First-principles data

crystal & space group & method & formation energy [eV per atom] \\
\hline
V3BC & C2/m & r²SCAN & -0.7 \\
Li2MnFe2O5 & C2 & r²SCAN & -1.9 \\
Fe(OH)3·H2O & Pc & r2SCAN+U+rVV10 & -1.2 \\
LaPtH5 & Amm2 & r²SCAN & -0.5 \\
vanadyl molybdate & P4/n & r2SCAN+U+rVV10 & -2.1 \\
Na2PtGe & P63/mmc & r2SCAN+rVV10 & -0.3 \\
VReF6 & R-3 & r2SCAN+U+rVV10 & -2.6 \\
beta′-YMg7 & - & GGA-PBE & 0.0 \\